DFT results

ωB97X-D3(BJ) predicts that gaseous RhCp(CO)(thf)⁺ (doublet, cation of: carbonyl(cyclopentadienyl)(tetrahydrofuran)rhodium) has a net Hirshfeld charge on the Rh atom of 0.38 e, a Hirshfeld fragment charge of Cp of 0.24 e, a net Hirshfeld charge on coordinated CO of 0.07 e, a Hirshfeld group charge of tetrahydrofuran of 0.31 e, a net Hirshfeld spin population at the Rh site of 0.63 and a Hirshfeld spin population on the Cp ligand of 0.28.